We ran BLYP on cubic TaIrSi (F4̄3m) (remark: without LO-TO splitting) and found that its highest Γ-point phonon frequency is 255 cm⁻¹.
We ran TASK on monoclinic Hf₂ZrS₂Se₄ (C2/m) and found that its calculated band gap is 1.38 eV.
We ran DFT (PBEsol) on orthorhombic Mg₂CdHgS₂Se₂ (Pmm2) and found that its calculated band gap is 1.08 eV.
We ran HSE06 hybrid DFT on rhombohedral SrY₂P (R3̄m) (lattice parameters set to CaY₂P values) and found that its calculated band gap is 0.00 eV.
We ran r²SCANh on monoclinic GaAl₃P₃Sb (Cm) and found that its volume per atom is 22.4 Å^3/atom.
We ran rVV10 on orthorhombic Tl₂O₂ClI (Pmm2) and found that its incompressibility is 33 GPa.
We ran DFT (PBEsol) on rhombohedral Ti₆GaN (R3̄) and found that its lowest zone-center optical phonon frequency (negative if imaginary) is 102.3 cm⁻¹, its ρ_ab (phonon-limited, 300 K) is 114.5 uOhm cm, its c-axis ρ_e-ph at 300 K is 74.50 uOhm cm, its electron-phonon mass enhancement parameter λ is 0.512 and its electron mean free path at 300 K is 1.734 nm.
When orthorhombic Ga₃AlPBi₃ (Pmm2) is calculated with DFT (PBEsol), the volume per atom is 28.4 Å^3/atom.